DFT results

Compound	Case	Method	Remark	ΔE_bulk of the parent phase relative to the m-phase (P21/c) [meV per cation]	Vacuum level offset ΔE_vac (positive polar face minus negative polar face) [eV]
unsupported 8-cation-layer (101) slab cleaved from ferroelectric o-Hf₀.₅Zr₀.₅O₂ (Pca21)	each surface takes up 3 O as peroxide per 37 Å² cell, polar direction c, Hf and Zr ordered in alternate layers	LDA on r²SCAN+rVV10 geometries	not checked against measurements	43.3	-1.77